DFT results

According to r²SCAN+rVV10, SrKCl3 (Pnma, orthorhombic) has a net magnetic moment of 0.00 μB per atom.

At the r²SCAN+rVV10 level, Pd3BiO4 (Pm-3n, cubic) shows a net magnetic moment of 0.00 μB per atom.

According to r²SCANh, Mo2LaTlO8 (I-4, tetragonal) has a net magnetic moment of 0.00 μB per atom.

According to HSE06, CaRbF3 (P4/mmm, tetragonal) has a net magnetic moment of 0.00 μB per atom.